Crystal, Case, Theory, Remark, Result
pristine Ru(0001), "reaction Mn(EtCp)2 → Mn(EtCp)* + EtCp* (Mn(EtCp)2 = bis(ethylcyclopentadienyl)manganese), surface cell area 1.01 nm², p = 10 Pa", transition-state theory on optB88-vdW//r2SCAN+rVV10, "r2SCAN+rVV10 missed its lab check on sticking probabilities; crowded by its periodic images; from a constrained structure, not a true saddle; the adsorbed molecule has a nearly broken bond; the gas's spin state is unsure; with estimated vibrations", "log10 of the net rate per site in s⁻¹ at 150 °C, for this reaction in the absence of competing ones 4.2; log10 of the net rate per site in s⁻¹ at 250 °C, for this reaction in the absence of competing ones 4.2; log10 of the net rate per site in s⁻¹ at 350 °C, for this reaction in the absence of competing ones 4.1; log10 of the net rate per site in s⁻¹ at 450 °C, for this reaction in the absence of competing ones 4.1"
a-HfO2 with an OH site density of 6.7 sites/nm², "reaction O-H* + HfCp(OMe)3 → O-Hf(OMe)3* + CpH (HfCp(OMe)3 = (cyclopentadienyl)trimethoxohafnium) at a full inhibitor layer of aniline (bound by aniline + OH* → C6H6N* + H2O; 4.2 per nm²), surface cell area 1.19 nm², p = 10 Pa", transition-state theory on ωB97M-V//r2SCAN+rVV10, "not checked against measurements; from a constrained structure, not a true saddle; one patch of a glass that a learned potential made; with estimated vibrations", log10 of the forward rate constant from the adsorbed state (s⁻¹) at 250 °C -28.8
pristine TiN(100), "reaction Mo(CO)6 → Mo(CO)5* + CO* at a full inhibitor layer of iodoethane (bound by EtI → C2H5* + I*; 1.7 per nm²), less one molecule per cell,, surface cell area 1.78 nm², p = 10 Pa", transition-state theory on r2SCAN+rVV10, "not checked against measurements; from a constrained structure, not a true saddle; its electronic state is in doubt; the product can fall back, so it assumes a further step that takes 1 s; with estimated vibrations", "log10 of the net rate per site in s⁻¹ at 150 °C, for this reaction in the absence of competing ones -3.3; log10 of the net rate per site in s⁻¹ at 250 °C, for this reaction in the absence of competing ones -3.5; log10 of the net rate per site in s⁻¹ at 350 °C, for this reaction in the absence of competing ones -5.3"
bare Cu(111), "reaction [C3H2N2]H* + Ru(EtCp)2 → [C3H2N2]Ru(EtCp)* + EtCpH (Ru(EtCp)2 = bis(ethylcyclopentadienyl)ruthenium) at a full inhibitor layer of imidazole (bound by imidazole → C3H3N2* + ½ H2; 6.1 per nm²), less one molecule per cell,, 1.48 nm² cell, gas at 10 Pa", transition-state theory on rev-vdW-DF2//r2SCAN+rVV10, not checked against measurements; a higher saddle may lie on the way; a spectator ligand has slipped on or left its metal; an unconfirmed saddle; the separated products may be too high; with estimated vibrations, "log10 of the net rate per site in s⁻¹ at 150 °C, for this reaction in the absence of competing ones -36.7; log10 of the net rate per site in s⁻¹ at 250 °C, for this reaction in the absence of competing ones -29.8; log10 of the net rate per site in s⁻¹ at 350 °C, for this reaction in the absence of competing ones -25.1"
"methylated amorphous SiO2 (a model of SiOCH), with 2.8 Si-CH3 and 1.4 OH per nm², carrying the product of Mo(CO)6 → Mo(CO)5* + CO", "reaction Mo(CO)5* + H2 → Mo(CO)4(H2)* + CO, 1.45 nm² cell", rev-vdW-DF2//r2SCAN+rVV10, not checked against measurements; one patch of a glass that a learned potential made; the slab may have a lower form, energy of the adsorbed products relative to the separated reactants 1.00 eV; energy of the separated products relative to the separated reactants 1.22 eV; energy of desorption of the volatile product 0.22 eV
"Si(100)-(2×1), with one H on each dimer atom, carrying the product of Si-H* + MoO2Cl2 → Si-MoO2Cl* + HCl (with one of its O inserted into a bond of the surface)", "reaction MoOCl(μ-O)* + H2 → MoHO(μ-O)* + HCl, surface cell area 1.18 nm², p = 10 Pa", transition-state theory on HSE06-D3(BJ)//r2SCAN+rVV10, not checked against measurements; a barrierless path may exist; a lower path may exist; a spin crossing wasn't calculated; the precursor's own reaction is doubtful, activation energy for reaction out of the adsorbed state from the Arrhenius equation at 250 °C 1.34 eV; log10 of the forward rate constant from the adsorbed state (s⁻¹) at 250 °C 0.7; base-10 logarithm of the reverse rate coefficient in s⁻¹ at 250 °C 11.7
"β-Si3N4(0001) with 6.0 OH and 6.0 NH per nm², carrying the product of Ru(chd)(CO)3 → Ru(chd)(CO)2* + CO", "reaction Ru(chd)(CO)2* + H2 → RuH(CO)2(chd·H)* (and then RuC8H10O2 leaves to the gas), A = 1.50 nm² per cell", rev-vdW-DF2//r2SCAN+rVV10, not checked against measurements; the reference surface relaxed to a lower form; the slab has a lower form, energy of the adsorbed products relative to the separated reactants -0.49 eV; energy of the separated products relative to the separated reactants 0.16 eV; energy of desorption of the volatile product 0.65 eV
"native cobalt oxide, modelled as wurtzite CoO(0001) with 5.7 bridging OH/nm²", "reaction SiMe2(NMe2)2 → SiMe2(NMe2)* + NMe2* (SiMe2(NMe2)2 = bis(dimethylamino)dimethylsilane), surface cell area 1.40 nm², p = 10 Pa", transition-state theory on HSE06-D3(BJ)//r2SCAN+rVV10, r2SCAN+rVV10 missed its lab check on sticking probabilities; includes a rearrangement of the surface, "activation energy for reaction out of the adsorbed state from the Arrhenius equation at 250 °C 0.78 eV; log10 of the forward rate constant from the adsorbed state (s⁻¹) at 250 °C 7.3; log10 of the site-normalised forward rate (s⁻¹) at 250 °C, reverse step neglected -2.1"
amorphous Al2O3 with 7.2 OH per nm², "reaction [C6H6N]* + GaCl3 → Cl* + [C6H6N]GaCl2 at a full inhibitor layer of aniline (bound by aniline + OH* → C6H6N* + H2O; 4.5 per nm²), less one molecule per cell,, 1.11 nm² cell", optB88-vdW//r2SCAN+rVV10, "not checked against measurements; from a constrained structure, not a true saddle; one patch of a glass that a learned potential made; the slab has a lower form", transition-state energy referenced to the reactants at infinite separation -0.35 eV; activation barrier from the adsorbed state 0.91 eV
pristine W(110), "reaction Hf(NMe2)4 → C8H23HfN4* + H* (by C-H scission; Hf(NMe2)4 = tetrakis(dimethylamido)hafnium) at a full inhibitor layer of aniline (bound by aniline → C6H6N* + ½ H2; 2.7 per nm²), less one molecule per cell,, A = 1.48 nm² per cell", r2SCAN+rVV10, -, TS bond length of the reacting C–H pair 1.54 Å; TS bond length of the reacting H–W pair 1.85 Å; TS bond length of the reacting C–W pair 2.60 Å
hydroxyl-covered hexagonal La2O3(0001) (OH coverage 10.0 nm⁻²), "reaction O-H* + Ru(tmm)(CO)3 → O-Ru(CO)3(tmm·H)* (Ru(tmm)(CO)3 = tricarbonyl(trimethylenemethane)ruthenium), surface cell area 1.20 nm², p = 10 Pa", transition-state theory on optB88-vdW//r2SCAN+rVV10, "r2SCAN+rVV10 missed its lab check on sticking probabilities; includes a rearrangement of the surface; the product can fall back, so it assumes a further step that takes 1 s; the saddle may be that of another motion; the slab has a lower form; the surface has many forms, and lower ones may exist; with estimated vibrations", "log10 of the net rate per site in s⁻¹ at 150 °C, for this reaction in the absence of competing ones -10.3; log10 of the net rate per site in s⁻¹ at 250 °C, for this reaction in the absence of competing ones -11.2; log10 of the net rate per site in s⁻¹ at 350 °C, for this reaction in the absence of competing ones -11.9; log10 of the net rate per site in s⁻¹ at 450 °C, for this reaction in the absence of competing ones -12.3"
clean β-Mo2N-type tetragonal W2N(001), "reaction Ru(EtCp)2 → C14H17Ru* + H* (by C-H scission, on the surface's metal atoms; Ru(EtCp)2 = bis(ethylcyclopentadienyl)ruthenium) at a full inhibitor layer of (dimethylamino)trimethylsilane (bound by SiMe3(NMe2) → SiC5H14N* + ½ H2; 2.0 per nm²), less one molecule per cell,, A = 1.46 nm² per cell", rev-vdW-DF2//r2SCAN+rVV10, not checked against measurements; its electronic state is in doubt; the slab has a lower form, energy of the adsorbed products relative to the separated reactants -1.44 eV